1. triclinic GeO4Si [No. 1]: DFT (r2SCAN) longest distance from Ge to its first shell of neighbours 1.744 Å
2. orthorhombic CdGeO4Pb [No. 26]: DFT (r2SCAN) longest distance from Ge to its first shell of neighbours 2.018 Å
3. monoclinic Ge3Se2Sn3Te4 [No. 8], P = 4.5 GPa: r2SCAN+rVV10 longest distance from Ge to its first shell of neighbours 2.966 Å, change in volume -9.181 %
4. orthorhombic GeSi5 [No. 44], +3% uniaxial strain parallel to [001]: DFT (PBEsol) longest distance from Ge to its first shell of neighbours 2.412 Å, mean transverse strain -0.791 %
5. CaZrGeO5 [C2/c], +0.8% biaxial strain in the (001) plane: DFT (r2SCAN) longest distance from Ge to its first shell of neighbours 1.761 Å, strain normal to the (001) plane -0.609 %
6. Zr4V3CrGe4 [C2/m], at 10 GPa: DFT (r2SCAN) longest distance from Ge to its first shell of neighbours 2.795 Å, change in volume -5.458 %
7. monoclinic C2GeSi4Sn5 [No. 8], (001) biaxial strain, ε = +2%: DFT (r2SCAN) longest distance from Ge to its first shell of neighbours 2.199 Å, strain normal to the (001) plane -0.785 %
8. orthorhombic zirconium germanate [No. 65], P = 2 GPa: hybrid DFT (HSE06) longest distance from Ge to its first shell of neighbours 1.950 Å, change in volume -0.846 %
9. monoclinic CGeSn4 [No. 8], P = 4.5 GPa: DFT (r2SCAN) longest distance from Ge to its first shell of neighbours 1.959 Å, change in volume -6.094 %
10. orthorhombic copper germanide, (010) biaxial strain, ε = +1%: DFT (r2SCAN) longest distance from Ge to its first shell of neighbours 2.676 Å, strain normal to the (010) plane -1.212 %
11. GeSi3 [Pmmn], -1.5% biaxial strain in the (001) plane: DFT (r2SCAN) longest distance from Ge to its first shell of neighbours 2.389 Å, strain normal to the (001) plane 1.087 %
12. thortveitite-type Sc2Ge2O7 [C2/m], +0.75% biaxial strain in the (100) plane: hybrid DFT (HSE06) longest distance from Ge to its first shell of neighbours 1.765 Å, strain normal to the (100) plane -0.750 %
13. monoclinic Ge3Pb2Si [No. 8], P = 4 GPa: DFT (r2SCAN) longest distance from Ge to its first shell of neighbours 2.683 Å, change in volume -6.451 %
14. GaGeTe [C2/m], +2.25% uniaxial strain along [100]: r2SCAN+rVV10 longest distance from Ge to its first shell of neighbours 2.500 Å, mean transverse strain -0.473 %
15. SiGe [Fmmm], at 3 GPa: DFT (r2SCAN) longest distance from Ge to its first shell of neighbours 2.399 Å, change in volume -3.525 %
16. CrB-type GeY [No. 63]: DFT (r2SCAN) longest distance from Ge to its first shell of neighbours 3.212 Å